Simulation summary

PBEsol gives In2Cu5Ir5 [P2/m, #10] (1/1 SL) a volume of 14 Å³/atom.
PBEsol gives Cr2TiTe2Se2 [P21/m, #11] (2/2 SL) a volume of 21 Å³/atom.